DFT results

Calculations on RbK2Nb3O9 in P3m1, #156 with DFT-PBEsol yield an electron effective mass of 0.71 m₀.

Calculations on Y3Ru2Au in P4/mmm, #123 with DFT-HSE06 yield a Hill-averaged shear modulus G_H of 45.91 GPa, an E_VRH of 120.5 GPa, an elastic modulus C11 of 195.2 GPa, an elastic modulus C12 of 47.12 GPa, an elastic modulus C13 of 86.19 GPa and an elastic modulus C33 of 138.4 GPa.

With PET-MAD-S 1.6 (machine-learned potential), we obtain for BiGaF6 in R-3 a heat of formation of -2.7 eV per atom.

Calculations on ordered Li3AuI0.5Br1.5 in C2, #5 with DFT-PBEsol (remark: without LO-TO splitting) yield a maximum zone-center phonon frequency (no LO-TO splitting) of 357 1/cm.